Calculated properties

compound, symmetry, method, calculated difference between the minimum direct gap and the fundamental band gap of the freestanding monolayer [eV], monolayer ionization potential [eV], vacuum level difference across the freestanding monolayer [eV], calculated band gap increase from bulk to freestanding monolayer [eV], 2D magnetization M_2D of a freestanding layer [μB per nm²]
bismuth sesquioxide, P-4, r2SCAN+D4, 0.04, 3.17, 0.00, 0.36, 0